β-Ga2O3 [C2/m, No. 12], H interstitial, 1E20 defects/cc, defect charge +1, free-carrier scattering off; PBEsol (partly with r2SCAN force constants) + T-matrix and Boltzmann transport (remark: the same calculation in r2SCAN missed its lab check on dopants that give free carriers; the defect's scattering is probably a little low; the longest shear waves are probably too slow; rough, as an atom is too loosely held to be harmonic); mean phonon-defect scattering rate (1 THz) 0.15 ns⁻¹
zinc-blende AlP [F-43m, No. 216], Al-site Na, 1E20 defects/cc, defect charge -2, free-carrier scattering off; HSE06 (partly with r2SCAN force constants) + T-matrix and Boltzmann transport (remark: the same calculation in r2SCAN missed its lab check on dopants that give free carriers; the defect's scattering is probably a little low); mean phonon-defect scattering rate (1 THz) 0.31 ns⁻¹; mean phonon-defect scattering rate (1.5 THz) 2.0 ns⁻¹; mean phonon-defect scattering rate (2 THz) 16 ns⁻¹; mean phonon-defect scattering rate (3 THz) 100 ns⁻¹; mean phonon-defect scattering rate (4 THz) 120 ns⁻¹; mean phonon-defect scattering rate (6 THz) 92 ns⁻¹
zinc-blende Ge0.5Si0.5, Ge-site Bi, ordered structure, +1 charge state, defect concentration 1×10²⁰ cm⁻³, electron-phonon scattering neglected; HSE06 (partly with r2SCAN force constants) + T-matrix and Boltzmann transport (remark: the same calculation in r2SCAN missed its lab check on dopants that give free carriers; the real, disordered material conducts heat much less well); mean phonon-defect scattering rate (0.5 THz) 0.038 ns⁻¹; mean phonon-defect scattering rate (1 THz) 0.90 ns⁻¹; mean phonon-defect scattering rate (1.5 THz) 12 ns⁻¹; mean phonon-defect scattering rate (2 THz) 250 ns⁻¹; mean phonon-defect scattering rate (3 THz) 55 ns⁻¹; mean phonon-defect scattering rate (4 THz) 49 ns⁻¹
zinc-blende InP, P-site Se, 1E20 defects/cc, defect charge +1, free-carrier scattering off; PBEsol (partly with r2SCAN force constants) + T-matrix and Boltzmann transport (remark: the same calculation in r2SCAN missed its lab check on dopants that give free carriers; the defect's scattering is probably a little low); mean phonon-defect scattering rate (0.5 THz) 0.018 ns⁻¹; mean phonon-defect scattering rate (1 THz) 0.67 ns⁻¹; mean phonon-defect scattering rate (1.5 THz) 17 ns⁻¹; mean phonon-defect scattering rate (2 THz) 19 ns⁻¹; mean phonon-defect scattering rate (3 THz) 3.7 ns⁻¹
4H-SiC [P63mc], interstitial O, 4H polytype, charge -2, no free-carrier scattering, 1e20 defects/cm³; r2SCAN + T-matrix and Boltzmann transport (remark: this method missed its lab check on dopants that give free carriers; the defect's scattering is probably a little low); mean phonon-defect scattering rate (2 THz) 0.21 ns⁻¹; mean phonon-defect scattering rate (3 THz) 1.1 ns⁻¹; mean phonon-defect scattering rate (4 THz) 3.3 ns⁻¹; mean phonon-defect scattering rate (6 THz) 18 ns⁻¹; mean phonon-defect scattering rate (8 THz) 80 ns⁻¹; mean phonon-defect scattering rate (12 THz) 66 ns⁻¹
BN [F-43m], F on N's site, neutral, 1e20 defects/cm³; HSE06 (partly with r2SCAN force constants) + T-matrix and Boltzmann transport (remark: the same calculation in r2SCAN missed its lab check; from a small supercell, whose images affect the defect strongly; rough, as a distortion around the defect is nearly unstable); mean phonon-defect scattering rate (3 THz) 2.5 ns⁻¹; mean phonon-defect scattering rate (4 THz) 37 ns⁻¹; mean phonon-defect scattering rate (6 THz) 40 ns⁻¹; mean phonon-defect scattering rate (8 THz) 170 ns⁻¹; mean phonon-defect scattering rate (12 THz) 77 ns⁻¹; mean phonon-defect scattering rate (16 THz) 140 ns⁻¹
corundum (Al2O3), Al-site Be, 1×10²⁰ cm⁻³ defects in the -1 charge state, Be displaced from the lattice site on relaxation, without phonon–carrier scattering; PBEsol (partly with r2SCAN force constants) + T-matrix and Boltzmann transport (remark: the same calculation in r2SCAN missed its lab check on dopants that give free carriers; the defect's scattering is probably a little low); mean phonon-defect scattering rate (2 THz) 0.29 ns⁻¹; mean phonon-defect scattering rate (3 THz) 1.6 ns⁻¹; mean phonon-defect scattering rate (4 THz) 6.3 ns⁻¹; mean phonon-defect scattering rate (6 THz) 88 ns⁻¹; mean phonon-defect scattering rate (8 THz) 67 ns⁻¹; mean phonon-defect scattering rate (12 THz) 86 ns⁻¹
diamond (C), Mg interstitial, 1E20 defects/cc, defect charge +2, free-carrier scattering off; r2SCAN + T-matrix and Boltzmann transport (remark: this method missed its lab check on dopants that give free carriers); mean phonon-defect scattering rate (4 THz) 1.4 ns⁻¹; mean phonon-defect scattering rate (6 THz) 9.7 ns⁻¹; mean phonon-defect scattering rate (8 THz) 55 ns⁻¹; mean phonon-defect scattering rate (12 THz) 380 ns⁻¹; mean phonon-defect scattering rate (16 THz) 170 ns⁻¹; mean phonon-defect scattering rate (24 THz) 250 ns⁻¹
diamond-cubic Ge [Fd-3m, No. 227], H interstitial, 1E20 defects/cc, defect charge -1, free-carrier scattering off; HSE06 (partly with r2SCAN force constants) + T-matrix and Boltzmann transport (remark: the same calculation in r2SCAN missed its lab check on dopants that give free carriers; from a small supercell, whose images affect the defect strongly); mean phonon-defect scattering rate (0.5 THz) 0.020 ns⁻¹; mean phonon-defect scattering rate (1 THz) 0.40 ns⁻¹; mean phonon-defect scattering rate (1.5 THz) 5.0 ns⁻¹; mean phonon-defect scattering rate (2 THz) 44 ns⁻¹; mean phonon-defect scattering rate (3 THz) 26 ns⁻¹; mean phonon-defect scattering rate (4 THz) 17 ns⁻¹
diamond cubic Si, substitutional Ag, 1E20 defects/cc, defect charge +1, free-carrier scattering off; r2SCAN + T-matrix and Boltzmann transport (remark: this method missed its lab check on dopants that give free carriers; rough, as its electronic state depends on the k-points; sensitive to a small gap between the defect's levels); mean phonon-defect scattering rate (1 THz) 4.2 ns⁻¹; mean phonon-defect scattering rate (1.5 THz) 470 ns⁻¹; mean phonon-defect scattering rate (2 THz) 190 ns⁻¹; mean phonon-defect scattering rate (3 THz) 290 ns⁻¹; mean phonon-defect scattering rate (4 THz) 160 ns⁻¹; mean phonon-defect scattering rate (6 THz) 150 ns⁻¹
wurtzite AlN, P interstitial, 1E20 defects/cc, defect charge -1, free-carrier scattering off; r2SCAN + T-matrix and Boltzmann transport (remark: this method missed its lab check on dopants that give free carriers; the defect's scattering is probably a little low); mean phonon-defect scattering rate (2 THz) 17 ns⁻¹; mean phonon-defect scattering rate (3 THz) 260 ns⁻¹; mean phonon-defect scattering rate (4 THz) 160 ns⁻¹; mean phonon-defect scattering rate (6 THz) 180 ns⁻¹; mean phonon-defect scattering rate (8 THz) 170 ns⁻¹; mean phonon-defect scattering rate (12 THz) 170 ns⁻¹
cubic BAs, B-site C, charge-neutral paramagnetic centers with 1 unpaired electron, N_def = 1×10^20 cm^-3; PBEsol (partly with r2SCAN force constants) + T-matrix and Boltzmann transport (remark: the same calculation in r2SCAN missed its lab check; leaves out scattering by the defect's spin or reorientation; rough, as its electronic state depends on the k-points; sensitive to a small gap between the defect's levels); mean phonon-defect scattering rate (1.5 THz) 0.16 ns⁻¹; mean phonon-defect scattering rate (2 THz) 0.57 ns⁻¹; mean phonon-defect scattering rate (3 THz) 3.9 ns⁻¹; mean phonon-defect scattering rate (4 THz) 19 ns⁻¹; mean phonon-defect scattering rate (6 THz) 26 ns⁻¹; mean phonon-defect scattering rate (8 THz) 29 ns⁻¹
m-HfO2, Hf-site As, 1E20 defects/cc, defect charge -1, free-carrier scattering off; HSE06 (partly with r2SCAN force constants) + T-matrix and Boltzmann transport (remark: the same calculation in r2SCAN missed its lab check on dopants that give free carriers; the defect's scattering is probably a little low; the host's anharmonic force constants fit less well than usual); mean phonon-defect scattering rate (1.5 THz) 1.6 ns⁻¹; mean phonon-defect scattering rate (2 THz) 5.3 ns⁻¹; mean phonon-defect scattering rate (3 THz) 27 ns⁻¹; mean phonon-defect scattering rate (4 THz) 57 ns⁻¹; mean phonon-defect scattering rate (6 THz) 60 ns⁻¹; mean phonon-defect scattering rate (8 THz) 94 ns⁻¹
zinc-blende GaAs [F-43m], N on As's site, neutral, 1e20 defects/cm³; HSE06 (partly with r2SCAN force constants) + T-matrix and Boltzmann transport (remark: the same calculation in r2SCAN missed its lab check); mean phonon-defect scattering rate (0.5 THz) 0.0089 ns⁻¹; mean phonon-defect scattering rate (1 THz) 0.18 ns⁻¹; mean phonon-defect scattering rate (1.5 THz) 1.4 ns⁻¹; mean phonon-defect scattering rate (2 THz) 10 ns⁻¹; mean phonon-defect scattering rate (3 THz) 77 ns⁻¹; mean phonon-defect scattering rate (4 THz) 34 ns⁻¹
c-BP, B-site Cr, neutral defect with 3 unpaired electrons, concentration 1 × 10²⁰ cm⁻³; PBEsol (partly with r2SCAN force constants) + T-matrix and Boltzmann transport (remark: the same calculation in r2SCAN missed its lab check; leaves out scattering by the defect's spin or reorientation; rough, as its electronic state depends on the k-points; sensitive to a small gap between the defect's levels); mean phonon-defect scattering rate (1.5 THz) 18 ns⁻¹; mean phonon-defect scattering rate (2 THz) 1200 ns⁻¹; mean phonon-defect scattering rate (3 THz) 41 ns⁻¹; mean phonon-defect scattering rate (4 THz) 170 ns⁻¹; mean phonon-defect scattering rate (6 THz) 200 ns⁻¹; mean phonon-defect scattering rate (8 THz) 160 ns⁻¹
zinc-blende GaP [F-43m, No. 216], Si interstitial, 1E20 defects/cc, defect charge +2, free-carrier scattering off; HSE06 (partly with r2SCAN force constants) + T-matrix and Boltzmann transport (remark: the same calculation in r2SCAN missed its lab check on dopants that give free carriers; the defect's scattering is probably a little low; from a small supercell, whose images affect the defect strongly); mean phonon-defect scattering rate (0.5 THz) 0.0038 ns⁻¹; mean phonon-defect scattering rate (1 THz) 0.077 ns⁻¹; mean phonon-defect scattering rate (1.5 THz) 0.68 ns⁻¹; mean phonon-defect scattering rate (2 THz) 4.9 ns⁻¹; mean phonon-defect scattering rate (3 THz) 73 ns⁻¹
wurtzite GaN, O interstitial, 1E20 defects/cc, defect charge -2, free-carrier scattering off; HSE06 (partly with r2SCAN force constants) + T-matrix and Boltzmann transport (remark: the same calculation in r2SCAN missed its lab check on dopants that give free carriers; the defect's scattering is probably a little low); mean phonon-defect scattering rate (1 THz) 0.23 ns⁻¹; mean phonon-defect scattering rate (1.5 THz) 1.2 ns⁻¹; mean phonon-defect scattering rate (2 THz) 4.4 ns⁻¹; mean phonon-defect scattering rate (3 THz) 42 ns⁻¹; mean phonon-defect scattering rate (4 THz) 98 ns⁻¹; mean phonon-defect scattering rate (6 THz) 77 ns⁻¹
MgO [Fm-3m], interstitial C, neutral, 2 unpaired electrons, 1e20 defects/cm³; HSE06 (partly with r2SCAN force constants) + T-matrix and Boltzmann transport (remark: the same calculation in r2SCAN missed its lab check; leaves out scattering by the defect's spin or reorientation); mean phonon-defect scattering rate (2 THz) 6.7 ns⁻¹; mean phonon-defect scattering rate (3 THz) 48 ns⁻¹; mean phonon-defect scattering rate (4 THz) 170 ns⁻¹; mean phonon-defect scattering rate (6 THz) 190 ns⁻¹; mean phonon-defect scattering rate (8 THz) 220 ns⁻¹; mean phonon-defect scattering rate (12 THz) 210 ns⁻¹